{"compound": "short-circuited bottom SrRuO3(001) (SrO-terminated) / tetragonal P4mm PbTiO3(001) / top SrVO3(001) (SrO-terminated) capacitor", "system": "17 cation planes thick, ending in TiO2, cubic perovskite SrRuO3 and cubic perovskite SrVO3 strained to fit the film, abrupt single-domain model, polarized away from the top interface", "method": "r2SCAN+rVV10", "remark": "not checked against measurements; carriers spilled into the film in r2SCAN+rVV10, so barriers and fields reflect a pinned band edge, not the interface", "film-center-to-bulk ratio of out-of-plane polarization [%]": 68}
{"compound": "CoSi2/Ga0.67Sc0.33N/CoSi2 stack in short circuit ((0001)-oriented wurtzite film, Si-terminated (111) electrodes)", "system": "8 cation monolayers, zigzag cation ordering, C1 (fluorite) CoSi2 electrodes strained to the film's in-plane lattice, abrupt single-domain", "method": "r2SCAN+rVV10", "remark": "not checked against measurements", "film-center-to-bulk ratio of out-of-plane polarization [%]": 103}
{"compound": "orthorhombic (Pca2_1) ZrO2(001) ferroelectric capacitor with Mo(110) electrodes at zero bias", "system": "8 cation planes thick, bcc Mo strained to fit the film, abrupt single-domain model, polarization counted from cubic fluorite, with 1/2 F added for each outermost cation at its top interface, polarized toward the top interface", "method": "r2SCAN+rVV10", "remark": "not checked against measurements", "film-center-to-bulk ratio of out-of-plane polarization [%]": 101}
{"compound": "ferroelectric Pca2_1 Hf0.5Zr0.5O2(001) film sandwiched between O-terminated IrO2(100) electrodes under short-circuit conditions", "system": "8 cation planes thick, ordered alloy, rutile IrO2 strained to fit the film, abrupt single-domain model, polarization counted from cubic fluorite, with 1/2 O removed for each outermost cation at its top interface, polarized away from the top interface", "method": "r2SCAN+rVV10", "remark": "not checked against measurements", "film-center-to-bulk ratio of out-of-plane polarization [%]": 83}
{"compound": "short-circuited Cu(001)/PbZr0.5Ti0.5O3(001)/Cu(001) capacitor with a tetragonal P4mm film", "system": "16 cation planes thick, ending in (Zr,Ti)O2 below and PbO above, ordered alloy, fcc Cu strained to fit the film, single domain, polarized toward the top interface", "method": "r2SCAN+rVV10", "remark": "not checked against measurements", "film-center-to-bulk ratio of out-of-plane polarization [%]": 97}
{"compound": "a shorted capacitor of polar (Pca21) Hf0.5Zr0.5O2 (001) between RuAl(110) electrodes", "system": "8 cation planes thick, ordered alloy, CsCl-type RuAl strained to fit the film, abrupt single-domain model, polarization counted from cubic fluorite, with 1/2 N added for each outermost cation at its top interface, polarized toward the top interface", "method": "r2SCAN+rVV10", "remark": "not checked against measurements", "film-center-to-bulk ratio of out-of-plane polarization [%]": 96}
{"compound": "short-circuited bottom SrRuO3(001) (SrO-terminated) / tetragonal P4mm BaTiO3(001) / top Pd(001) capacitor", "system": "17 cation planes, TiO2-terminated, cubic perovskite SrRuO3 and fcc Pd electrodes strained to the film, abrupt single-domain model, P down, away from the top interface", "method": "r2SCAN+rVV10", "remark": "not checked against measurements; a band edge is near the Fermi level in r2SCAN+rVV10, so carriers may spill into the film", "film-center-to-bulk ratio of out-of-plane polarization [%]": 91}
{"compound": "orthorhombic (Pca2_1) Hf0.5Zr0.5O2(001) ferroelectric capacitor with W(110) electrodes at zero bias", "system": "8 cation planes thick, ordered alloy, bcc W strained to fit the film, single domain, polarization counted from cubic fluorite, with Sn in place of all the outermost cations at its top interface, polarized away from the top interface", "method": "r2SCAN+rVV10", "remark": "not checked against measurements; an interface reacted", "film-center-to-bulk ratio of out-of-plane polarization [%]": 94}
{"compound": "ferroelectric Pca2_1 Hf0.5Zr0.5O2(001) film sandwiched between Ti-terminated TiN(111) electrodes under short-circuit conditions", "system": "8 cation planes thick, ordered alloy, rock-salt TiN strained to the film, abrupt single-domain model, polarization relative to cubic fluorite, Mo in place of the metal of the electrode's first plane at the top interface, polarized toward the top interface", "method": "r2SCAN+rVV10", "remark": "not checked against measurements", "film-center-to-bulk ratio of out-of-plane polarization [%]": 114}
{"compound": "a shorted capacitor of wurtzite Al0.67Sc0.33N (0001) between Ti-ended TiN(111) electrodes", "system": "8 cation planes thick, ordered alloy with zigzag chains of the rarer cation, rock-salt TiN strained to fit the film, abrupt single-domain model, with 1/3 N removed and 1/3 O added for each outermost cation at its top interface, polarized away from the top interface", "method": "r2SCAN+rVV10", "remark": "not checked against measurements; the electrode is strained by up to 5.6%", "film-center-to-bulk ratio of out-of-plane polarization [%]": 107}